Simulation summary

the gas-phase ion-pair formation e⁻ + ReOF2 → ReOF⁺ + F⁻ + e⁻
functional: B2GP-PLYP-D3(BJ)//ωB97X-D3(BJ)
remark: not checked against measurements
0 K thermochemical limit for the reaction: 11.35 eV

gas-phase dissociative electron attachment e⁻ + In(tBu)2 → In(tBu)⁻ + tBu
functional: ωB97M-V//ωB97X-D3(BJ)
remark: not checked against measurements
0 K thermochemical limit for the reaction: 0.45 eV

the gas-phase dissociative ionization e⁻ + IrF2(NH2) → IrF(NH2) + F⁺ + 2 e⁻
functional: ωB97M-V//ωB97X-D3(BJ)
remark: not checked against measurements; a ground state's spin is unsure
0 K thermochemical limit for the reaction: 21.18 eV

electron-impact cracking of ZrOBr2 gas to ZrBr2⁺ + O + 2e⁻
functional: r2SCAN-D4//ωB97X-D3(BJ)
remark: not checked against measurements
0 K thermochemical limit for the reaction: 14.68 eV

the gas-phase dissociative electron attachment e⁻ + Ta(NtBu)(OH) → Ta(OH) + NtBu⁻
functional: r2SCAN-D4//ωB97X-D3(BJ)
remark: not checked against measurements
0 K thermochemical limit for the reaction: 5.94 eV

the gas-phase dissociative ionization e⁻ + ZrCl4(PMe3) → ZrCl4 + PMe3⁺ + 2 e⁻
functional: r2SCAN-D4//ωB97X-D3(BJ)
remark: not checked against measurements
0 K thermochemical limit for the reaction: 8.52 eV

gas-phase dissociative ionization e⁻ + BMe2Cl → BMe2⁺ + Cl + 2 e⁻
functional: B2GP-PLYP-D3(BJ)//ωB97X-D3(BJ)
remark: not checked against measurements
0 K thermochemical limit for the reaction: 11.28 eV

the gas-phase dissociative ionization e⁻ + ZnCl(StBu) → ZnCl⁺ + StBu + 2 e⁻
functional: ωB97M-V//ωB97X-D3(BJ)
remark: not checked against measurements
0 K thermochemical limit for the reaction: 12.28 eV

the gas-phase dissociative ionization e⁻ + Co(OMe)2 → Co(OMe) + OCH3⁺ (rearranged) + 2 e⁻
functional: PBE0-D3(BJ)//ωB97X-D3(BJ)
remark: not checked against measurements; a ground state's spin is unsure
0 K thermochemical limit for the reaction: 11.11 eV

gas-phase ion-pair formation e⁻ + LiCp → Li⁺ + Cp⁻ + e⁻
functional: B2GP-PLYP-D3(BJ)//ωB97X-D3(BJ)
remark: not checked against measurements
0 K thermochemical limit for the reaction: 7.28 eV

the gas-phase ion-pair formation e⁻ + InMeBr2 → InMeBr⁺ + Br⁻ + e⁻
functional: ωB97M-V//ωB97X-D3(BJ)
remark: not checked against measurements
0 K thermochemical limit for the reaction: 6.96 eV

dissociation of an isolated ZnHBr molecule into ZnH and Br⁻ upon capture of a free electron
functional: ωB97M-V//ωB97X-D3(BJ)
remark: not checked against measurements
0 K thermochemical limit for the reaction: 0.78 eV

the gas-phase dissociative electron attachment e⁻ + SiF2(SMe) → SiF(SMe)⁻ + F
functional: PBE0-D3(BJ)//ωB97X-D3(BJ)
remark: not checked against measurements
0 K thermochemical limit for the reaction: 3.96 eV

Ag⁻ + O channel of DEA to gaseous AgO
functional: r2SCAN-D4//ωB97X-D3(BJ)
remark: not checked against measurements
0 K thermochemical limit for the reaction: 0.97 eV

the gas-phase dissociative ionization e⁻ + ScCl2(SH) → ScCl2 + SH⁺ + 2 e⁻
functional: B2GP-PLYP-D3(BJ)//ωB97X-D3(BJ)
remark: not checked against measurements
0 K thermochemical limit for the reaction: 14.39 eV

gas-phase dissociative ionization e⁻ + TaEt → Ta⁺ + C2H5 + 2 e⁻
functional: r2SCAN-D4//ωB97X-D3(BJ)
remark: not checked against measurements; an atom's spin-orbit lowering may be too small
0 K thermochemical limit for the reaction: 9.56 eV

gas-phase dissociative electron attachment e⁻ + ZrCl3(OPh) → ZrCl2(OPh)⁻ + Cl
functional: B2GP-PLYP-D3(BJ)//ωB97X-D3(BJ)
remark: not checked against measurements
0 K thermochemical limit for the reaction: 3.87 eV

gas-phase dissociative ionization e⁻ + PMe → P⁺ + CH3 + 2 e⁻
functional: r2SCAN-D4//ωB97X-D3(BJ)
remark: not checked against measurements
0 K thermochemical limit for the reaction: 13.29 eV

the gas-phase dissociative ionization e⁻ + InMeF2 → InMeF + F⁺ + 2 e⁻
functional: CCSD(T)//ωB97X-D3(BJ)
remark: not checked against measurements
0 K thermochemical limit for the reaction: 22.15 eV

the gas-phase dissociative electron attachment e⁻ + ZnMe(OiPr) → Zn(OiPr) + CH3⁻
functional: CCSD(T)//ωB97X-D3(BJ)
remark: not checked against measurements
0 K thermochemical limit for the reaction: 3.23 eV

gas-phase dissociative electron attachment e⁻ + InHMeCl → InHCl⁻ + CH3
functional: PBE0-D3(BJ)//ωB97X-D3(BJ)
remark: not checked against measurements
0 K thermochemical limit for the reaction: 0.49 eV

gas-phase dissociative electron attachment e⁻ + MoCp2(NH2) → MoCp2⁻ + NH2
functional: r2SCAN-D4//ωB97X-D3(BJ)
remark: not checked against measurements
0 K thermochemical limit for the reaction: 1.79 eV

process e⁻ + Ga(CF3)3 → Ga(CF3)2⁻ + CF3 (DEA, gas phase)
functional: PBE0-D3(BJ)//ωB97X-D3(BJ)
remark: not checked against measurements
0 K thermochemical limit for the reaction: 0.13 eV

gas-phase ion-pair dissociation e⁻ + WCl3Br → WCl2Br⁺ + Cl⁻ + e⁻
functional: CCSD(T)//ωB97X-D3(BJ)
remark: not checked against measurements; a ground state's spin is unsure
0 K thermochemical limit for the reaction: 8.38 eV